Computed values

* CsSrSb (P63/mmc): MACE-MPA-0 (machine-learned potential) incompressibility 25 GPa